{"formula": "PdAg₄Au₄", "sg": "I4/mmm", "xc": "r2SCAN", "absorption cross section per unit volume of a small sphere in water from 400 to 700 nm [μm²/μm³]": 30, "absorption cross section per unit volume of a small sphere in water from 700 to 1350 nm [μm²/μm³]": 2.8}
{"formula": "Ni2CoGe", "sg": "I4/mmm", "xc": "r2SCAN", "Ni-3d N(E_F) per eV per Ni atom": 0.63, "Co-3d N(E_F) per eV per Co atom": 1.28, "Ge-4s N(E_F) per eV per Ge atom": 0.041, "Ge-4p N(E_F) per eV per Ge atom": 0.18}
{"formula": "In₃Sn", "sg": "C2/m", "xc": "r2SCAN", "minimum In–In interatomic distance [angstrom]": 3.21, "In–Sn nearest-neighbor distance [angstrom]": 3.24}
{"formula": "PaPoO", "sg": "P4/nmm", "xc": "r²SCAN+rVV10", "Pa spin moment magnitude (with SOC) [Bohr magnetons]": 0.66, "net spin moment with SOC [μB per formula unit]": 0.87}
{"formula": "NbFeGa", "sg": "P-62m", "xc": "r2SCAN", "net magnetic moment μ [μB/atom]": 0.0}
{"formula": "Ba₂GaSbO", "sg": "P2₁/m", "xc": "r²SCAN+rVV10", "valence-band separation E_v1 − E_v2 [eV]": 0.82}
{"formula": "Cr₃NiB₃", "sg": "Cmcm", "xc": "r2SCAN", "per-atom electron population of the occupied Cr(3d) states": 5.1, "barycentre of the filled part of the Cr 3d band referenced to the Fermi energy [eV]": -2.79, "per-atom electron population of the occupied Ni(3d) states": 8.7, "barycentre of the filled part of the Ni 3d band referenced to the Fermi energy [eV]": -3.15, "per-atom electron population of the occupied B(2p) states": 2.6, "barycentre of the filled part of the B 2p band referenced to the Fermi energy [eV]": -5.10}
{"formula": "Pd₁₂Pt₅Ag", "sg": "C2/m", "xc": "r2SCAN", "Pd spin moment magnitude (with SOC) [Bohr magnetons]": 0.12, "Pt spin moment magnitude (with SOC) [Bohr magnetons]": 0.15, "net spin moment with SOC [μB per formula unit]": 2.12}
{"formula": "LaMn₁₂C₆", "sg": "R-3m", "xc": "r2SCAN", "ΔH_f [eV per atom]": 0.0}
{"formula": "UCo3B2", "sg": "P6/mmm", "xc": "r2SCAN", "electronic density of states N(E_F) with SO coupling [per eV per atom]": 0.65}
{"formula": "NiRh₂Pt", "sg": "I-4m2", "xc": "r2SCAN", "CIELAB lightness L*": 91, "a* value": -1, "colour coordinate b*": 4, "C* value in CIELAB color space": 5}
{"formula": "CsLiThBr₆", "sg": "P-31c", "xc": "r2SCAN", "r2SCAN gap without SOC [eV]": 4.54}
{"formula": "Sc6Ti7Ni16", "sg": "Fm-3m", "xc": "r2SCAN", "interstitial electron count per f.u.": 0.39}
{"formula": "Mg₂TiRh₄Ge", "sg": "P4/mmm", "xc": "r2SCAN", "G [GPa]": 78.7, "modulus of elasticity [GPa]": 206, "negative ratio of transverse to axial strain": 0.31, "density ρ [g/cm3]": 8.51, "bulk modulus (K) [GPa]": 180, "Ranganathan–Ostoja-Starzewski anisotropy index": 0.14}
{"formula": "YScGa₄", "sg": "Immm", "xc": "r2SCAN", "per-atom electron population of the occupied Y(4d) states": 2.1, "barycentre of the filled part of the Y 4d band referenced to the Fermi energy [eV]": -2.21, "per-atom electron population of the occupied Sc(3d) states": 1.7, "barycentre of the filled part of the Sc 3d band referenced to the Fermi energy [eV]": -1.47, "per-atom electron population of the occupied Ga(4s) states": 0.9, "barycentre of the filled part of the Ga 4s band referenced to the Fermi energy [eV]": -7.40}
{"formula": "GdCo₃B₂", "sg": "P6/mmm", "xc": "r2SCAN", "imaginary part of the interband dielectric function at 3 eV": 13, "imaginary part of the interband dielectric function at 5 eV": 9.0}
{"formula": "Sr3SbP", "sg": "Pnma", "xc": "r²SCAN+rVV10", "valence-band separation E_v1 − E_v2 [eV]": 0.01}
{"formula": "ThNiIn", "sg": "P-62m", "xc": "r2SCAN", "calculated band gap E_g [eV]": 0.0}
{"formula": "MgZrZn", "sg": "I4mm", "xc": "r2SCAN", "width of the energy range where the principal components of Re ε differ in sign [eV]": 0.00, "mean imaginary part of the interband dielectric function from 800 to 2500 nm": 36}
{"formula": "TlSrPO₄", "sg": "P2₁/m", "xc": "HSE06", "calculated band gap E_g [eV]": 5.5}
{"formula": "Pb₂Bi₂Se₅", "sg": "P-3m1", "xc": "r²SCAN+rVV10", "m_e* [m_e]": 0.21}
{"formula": "Mg2SnS4", "sg": "Pnma", "xc": "r2SCAN", "stiffness coefficient c44 [GPa]": 24.8, "stiffness coefficient c55 [GPa]": 24.9, "stiffness coefficient c66 [GPa]": 25.7}
{"formula": "C₁₁H₁₅Cl₂NO₆", "sg": "P-1", "xc": "r²SCAN+rVV10", "H–O nearest-neighbor distance [angstrom]": 0.98, "H–N nearest-neighbor distance [angstrom]": 1.03, "C–H nearest-neighbor distance [angstrom]": 1.09, "C–O nearest-neighbor distance [angstrom]": 1.23, "minimum C–C interatomic distance [angstrom]": 1.37, "C–Cl nearest-neighbor distance [angstrom]": 1.73}
{"formula": "Zr₆Fe₂Ga", "sg": "Immm", "xc": "r2SCAN", "saturation magnetization [T]": 0.027, "spin polarization at the Fermi level [%]": 22}
{"formula": "Th3P4-type Pa₃As₄", "xc": "r2SCAN", "average volume of protactinium atoms by Bader partitioning [Å^3]": 20.9, "average volume of arsenic atoms by Bader partitioning [Å^3]": 24.1}
{"formula": "La2NiAg2", "sg": "C2/m", "xc": "r2SCAN", "unscreened free-electron (Drude) plasma energy [eV]": 2.85, "minimum principal-axis bare plasma energy ħω_p,min [eV]": 2.41, "position of the lowest plasmon resonance [eV]": 10.37, "−ε_1/ε_2 at 633 nm": 0.27, "α_s (opaque sample) [%]": 41, "luminous transmittance of a 10 nm thick film [%]": 31}
{"formula": "C₁₂H₁₆BrFN₂Pd", "sg": "P-1", "xc": "r²SCAN+rVV10", "electron m* (∥ b) [m_e]": 1.3, "effective mass of electrons at an angle of 8° to the normal of the (100) plane [m_e]": 4.8}
{"formula": "Ta₂CoNiIr₂Zn₂", "sg": "P-4m2", "xc": "r2SCAN", "stiffness coefficient c11 [GPa]": 357, "stiffness coefficient c12 [GPa]": 122, "stiffness coefficient c13 [GPa]": 218, "stiffness coefficient c33 [GPa]": 261, "stiffness coefficient c44 [GPa]": 115, "stiffness coefficient c66 [GPa]": 21.0}
{"formula": "Hf2ZrPd9", "sg": "P4/mmm", "xc": "r2SCAN", "stiffness coefficient c11 [GPa]": 281, "stiffness coefficient c12 [GPa]": 150, "stiffness coefficient c13 [GPa]": 149, "stiffness coefficient c33 [GPa]": 281, "stiffness coefficient c44 [GPa]": 101, "stiffness coefficient c66 [GPa]": 102}
{"formula": "Ni₆IrCu", "sg": "P4/mmm", "xc": "r2SCAN", "Ni spin moment magnitude (with SOC) [Bohr magnetons]": 0.80, "Ir spin moment magnitude (with SOC) [Bohr magnetons]": 0.85, "net spin moment with SOC [μB per formula unit]": 5.25}
{"formula": "Ba₄MgSn₃O₁₂", "sg": "Im-3m", "xc": "r2SCAN", "unscreened free-electron (Drude) plasma energy [eV]": 1.43, "position of the lowest plasmon resonance [eV]": 1.28, "photon-energy span of the clear window above the plasmon [eV]": 4.72, "α_s (opaque sample) [%]": 83, "luminous transmittance of a 10 nm thick film [%]": 97, "mean imaginary part of the interband dielectric function from 800 to 2500 nm": 2.6}
{"formula": "AgCuAsS₄", "sg": "I-4", "xc": "r2SCAN", "per-atom electron population of the occupied Ag(4d) states": 9.7, "barycentre of the filled part of the Ag 4d band referenced to the Fermi energy [eV]": -3.37, "per-atom electron population of the occupied Cu(3d) states": 9.6, "barycentre of the filled part of the Cu 3d band referenced to the Fermi energy [eV]": -2.31, "per-atom electron population of the occupied As(4s) states": 1.4, "barycentre of the filled part of the As 4s band referenced to the Fermi energy [eV]": -13.17}